the reaction Al(CH3)3F* + RhF5* → Al(CH3)2F* + Rh(CH3)F5* on Al/Rh-terminated RhAl(110)
functional: harmonic transition-state theory on optB88-vdW//rev-vdW-DF2
remark: the same calculation in rev-vdW-DF2 missed its lab check on barriers; only an estimate, as no saddle converged; further bonds break past the saddle
log10 of the forward rate constant in site⁻¹ s⁻¹ at 200 °C and unit coverages: -3.4
log10 of the forward rate constant in site⁻¹ s⁻¹ at 300 °C and unit coverages: -0.6
log10 of the forward rate constant in site⁻¹ s⁻¹ at 400 °C and unit coverages: 1.4
log10 kb (s⁻¹ per site, unit coverages) at 300 °C: 7.0

Ir(CH2CHCH2)3(ad) + H(ad) → Ir(CH2CHCH2)2(ad) + CH3CHCH2(ad) on IrSi(011) (Si termination, b < a < c)
functional: harmonic transition-state theory on optB88-vdW//rev-vdW-DF2
remark: the same calculation in rev-vdW-DF2 missed its lab check on barriers; DFT didn't follow the whole path
log10 of the forward rate constant in site⁻¹ s⁻¹ at 200 °C and unit coverages: 3.4
log10 of the forward rate constant in site⁻¹ s⁻¹ at 300 °C and unit coverages: 5.2
log10 of the forward rate constant in site⁻¹ s⁻¹ at 400 °C and unit coverages: 6.4
log10 kb (s⁻¹ per site, unit coverages) at 300 °C: -6.3

reaction Ru(chd)(CO)3* → Ru(chd)(CO)2* + CO* on Ru/Si-terminated CsCl-type RuSi(110), chd: 1,3-cyclohexadiene
functional: harmonic transition-state theory on r²SCAN+rVV10//rev-vdW-DF2
remark: the same calculation in rev-vdW-DF2 missed its lab check on barriers; DFT didn't follow the whole path; the saddle is mainly another motion than the bond's breaking
log10 of the forward rate constant in s⁻¹ at 200 °C: 10.2
log10 of the forward rate constant in s⁻¹ at 300 °C: 10.5
log10 of the forward rate constant in s⁻¹ at 400 °C: 10.7
log10 kb (s⁻¹ per site, unit coverages) at 300 °C: -10.4
log10 γ at 300 °C, γ = reaction probability per gas-surface collision: -0.7

CH3CCH* → CH2CCH* + H* on the Si-terminated (10-11) surface of hexagonal MoSi2
functional: harmonic transition-state theory on RPBE//rev-vdW-DF2
log10 of the forward rate constant in s⁻¹ at 200 °C: 5.0
log10 of the forward rate constant in s⁻¹ at 300 °C: 6.3
log10 of the forward rate constant in s⁻¹ at 400 °C: 7.3
log10 kb (s⁻¹ per site, unit coverages) at 300 °C: 7.4
log10 γ at 300 °C, γ = reaction probability per gas-surface collision: 0.0